Computed values

crystal	case	theory	remark	mean nearest-neighbor distance of Zr [Å]	displacement of Zr from the lattice site [Å]	mean nearest-neighbor distance of the replaced atom in the undoped host [Å]
Zr-substituted cubic SrTiO₃ (Pm-3m) ([Zr] = 2.1×10²¹ cm⁻³, 12.5% of Ti sites)	periodic array of neutral dopants, at the undoped r2SCAN lattice, site symmetry m-3m	r2SCAN	not checked against measurements; forms that distort the whole host were lower	2.023	0.00	1.953